First-principles data

Crystal  Symmetry  Case  Theory  Remark  [100] migration barrier ΔE_mig without zero-point vibrational energy (ZPVE) [eV]  Diffusion barrier along [100] with r2SCAN zero-point correction [eV]
ZrSi2  Cmcm  S migration by the interstitial mechanism, at rest S takes a site of Si and pushes that atom out  PBEsol on rescaled r²SCAN geometries  not checked against measurements  1.08  1.07